Task: estimate the r2SCAN result for Ru diffusion in bulk fcc Cu (remark: this method missed its lab check).
Answer: energy of the substitutional Ru above the most stable state of Ru there 0.00 eV and energy of the pair of substitutional Ru and a vacancy on Cu sites above the most stable state of Ru there 1.13 eV